With SevenNet-l3i5 (machine-learned potential), we obtain for Ba2CrO4 (space group I4/mmm) a second-order elastic constant C44 of 36.87 GPa, a Poisson's ratio (Hill) of 0.303, a polycrystalline longitudinal sound velocity of 4.519 km/s, a vt (polycrystal) of 2.402 km/s and a Debye temperature from elastic constants of 319.3 K.
Calculations on In3Ga4P7 (space group R3m) with PET-OMat-S+D3(BJ) (machine-learned potential) yield a second-order elastic constant C44 of 33.17 GPa, a Poisson's ratio (Hill) of 0.278, an empirical Vickers hardness estimate of 5.698 GPa, a polycrystalline longitudinal sound velocity of 5.258 km/s, a vt (polycrystal) of 2.916 km/s and a Debye temperature from elastic constants of 342.8 K.
Calculations on SrCdSSe (space group R3m) with PET-OMat-S+D3(BJ) (machine-learned potential) yield a second-order elastic constant C44 of 25.64 GPa, a Poisson's ratio (Hill) of 0.330, a polycrystalline longitudinal sound velocity of 4.100 km/s, a vt (polycrystal) of 2.067 km/s and a Debye temperature from elastic constants of 237.1 K.
Calculations on MgPt2Ga (space group I4/mmm) with PET-OMat-S (machine-learned potential) yield a second-order elastic constant C44 of 65.36 GPa, a Poisson's ratio (Hill) of 0.335, a polycrystalline longitudinal sound velocity of 4.132 km/s, a vt (polycrystal) of 2.060 km/s and a Debye temperature from elastic constants of 276.7 K.